Calculations on a wurtzite Al0.67Sc0.33N(0001) thin-film capacitor with its top and bottom Mo(110) electrodes shorted together (8 cation planes thick, ordered alloy with zigzag chains of the rarer cation, bcc Mo strained to fit the film, single domain, with Y in place of all the outermost cations at its top interface, at the top electrode) with PBEsol with a finer k-mesh on r²SCAN+rVV10 geometries (remark: the same calculation in r2SCAN+rVV10 missed its lab check; an interface reacted; carriers spilled into the film in r2SCAN+rVV10, so barriers and fields reflect a pinned band edge, not the interface; includes any change in the interface's bonding) yield a ΔΦ_B for electrons (P away from electrode − P toward electrode) of -1.84 eV. With PBEsol with a finer k-mesh on r²SCAN+rVV10 geometries, we obtain for a shorted capacitor of polar (Pca21) HfO2 (111) between Pd(111) electrodes (6 cation planes thick, fcc Pd strained to fit the film, abrupt single-domain model, polarization counted from cubic fluorite) (remark: the same calculation in r2SCAN+rVV10 missed its lab check; includes any change in the interface's bonding) a ΔΦ_B for electrons (P away from electrode − P toward electrode) of 0.15 eV. Calculations on a shorted capacitor of polar (Pca21) HfO2 (001) between W(110) electrodes (8 cation planes thick, bcc W strained to fit the film, abrupt single-domain model, polarization counted from cubic fluorite, with 1/2 O added and 1/2 H added for each outermost cation at its top interface, at the top electrode) with TASK on r²SCAN+rVV10 geometries (remark: the same calculation in r2SCAN+rVV10 missed its lab check; includes any change in the interface's bonding) yield a ΔΦ_B for electrons (P away from electrode − P toward electrode) of 0.03 eV. Calculations on wurtzite Al0.67Sc0.33N(0001) grown on W(110) and capped with Al(111), under short-circuit conditions (8 cation planes thick, ordered alloy with zigzag chains of the rarer cation, bcc W and fcc Al strained to fit the film, abrupt single-domain model, at the top electrode) with RPBE on r²SCAN+rVV10 geometries (remark: the same calculation in r2SCAN+rVV10 missed its lab check; an electrode reconstructed; includes any change in the interface's bonding) yield a ΔΦ_B for electrons (P away from electrode − P toward electrode) of -0.09 eV. With PBEsol on r²SCAN+rVV10 geometries, we obtain for the TiN/o-ZrO2/TiN stack in short circuit ((001)-oriented Pca2_1 film, Ti-terminated (111) electrodes) (8 cation planes thick, rock-salt TiN strained to fit the film, abrupt single-domain model, polarization counted from cubic fluorite, with 1 O removed for each outermost cation at its top interface, at the bottom electrode) (remark: the same calculation in r2SCAN+rVV10 missed its lab check; a band edge is near the Fermi level in r2SCAN+rVV10, so carriers may spill into the film; electrons in the film probably pin an interface's barrier; includes any change in the interface's bonding) a ΔΦ_B for electrons (P away from electrode − P toward electrode) of 0.46 eV. With PBEsol on r²SCAN+rVV10 geometries, we obtain for a shorted capacitor of polar (Pca21) Hf0.5Zr0.5O2 (001) between Mo(110) electrodes (8 cation planes thick, ordered alloy, bcc Mo strained to fit the film, abrupt single-domain model, polarization counted from cubic fluorite, with Zr in place of all the outermost cations at its top interface, at the bottom electrode) (remark: the same calculation in r2SCAN+rVV10 missed its lab check; includes any change in the interface's bonding) a ΔΦ_B for electrons (P away from electrode − P toward electrode) of 0.13 eV. With r²SCAN+rVV10, we obtain for a shorted capacitor of wurtzite Zn0.67Mg0.33O (0001) between B-ended TiB2(0001) electrodes (8 cation planes thick, ordered alloy with zigzag chains of the rarer cation, AlB2-type TiB2 strained to fit the film, abrupt single-domain model) (remark: this method missed its lab check; the electrode is strained by up to 7.3%; an electrode reconstructed; carriers spilled into the film in r2SCAN+rVV10, so barriers and fields reflect a pinned band edge, not the interface; includes any change in the interface's bonding) a ΔΦ_B for electrons (P away from electrode − P toward electrode) of -2.38 eV and an effective screening length λ_eff of -0.113 Å. Calculations on a shorted capacitor of polar (Pca21) Hf0.5Zr0.5O2 (001) on Ti-ended TiN(111) and under Nb-ended NbN(111) (8 cation planes thick, ordered alloy, rock-salt TiN and rock-salt NbN strained to fit the film, abrupt single-domain model, polarization counted from cubic fluorite, at the top electrode) with TASK on r²SCAN+rVV10 geometries (remark: the same calculation in r2SCAN+rVV10 missed its lab check; an electrode reconstructed; electrons in the film probably pin an interface's barrier; includes any change in the interface's bonding) yield a ΔΦ_B for electrons (P away from electrode − P toward electrode) of 0.86 eV. With PBEsol on r²SCAN+rVV10 geometries, we obtain for a polar o-phase (Pca21) Hf0.5Zr0.5O2 (111) layer between two grounded Rh (111) contacts (6 cation planes thick, ordered alloy, fcc Rh strained to fit the film, abrupt single-domain model, polarization counted from cubic fluorite, with 1 O removed for each outermost cation at its top interface, at the bottom electrode) (remark: the same calculation in r2SCAN+rVV10 missed its lab check; includes any change in the interface's bonding) a ΔΦ_B for electrons (P away from electrode − P toward electrode) of -0.16 eV. With TASK on r²SCAN+rVV10 geometries, we obtain for the Mo/o-ZrO2/Mo stack in short circuit ((001)-oriented Pca2_1 film, (110)-oriented metal) (abrupt single-domain model, 8 cation planes across the film, bcc Mo lattice-matched to the film by strain, cubic fluorite as the polarization reference) (remark: the same calculation in r2SCAN+rVV10 missed its lab check; includes any change in the interface's bonding) a ΔΦ_B for electrons (P away from electrode − P toward electrode) of 0.02 eV. Calculations on the W/o-Hf0.5Zr0.5O2/W stack in short circuit ((001)-oriented Pca2_1 film, (110)-oriented metal) (8 cation planes thick, ordered alloy, bcc W strained to fit the film, abrupt single-domain model, polarization counted from cubic fluorite, with 1/6 O added for each outermost cation at its top interface, at the top electrode) with r²SCAN+rVV10 (remark: this method missed its lab check; includes any change in the interface's bonding) yield a ΔΦ_B for electrons (P away from electrode − P toward electrode) of -0.44 eV and an effective screening length λ_eff of -0.033 Å. With LDA on r²SCAN+rVV10 geometries, we obtain for a wurtzite Ga0.67Sc0.33N(0001) thin-film capacitor with its top and bottom Ir(111) electrodes shorted together (single-domain ordered-alloy slab with 8 cation planes, minority cations forming zigzag chains, fcc iridium strained to fit the slab, atomically abrupt interfaces) (remark: the same calculation in r2SCAN+rVV10 missed its lab check; includes any change in the interface's bonding) a ΔΦ_B for electrons (P away from electrode − P toward electrode) of -0.45 eV.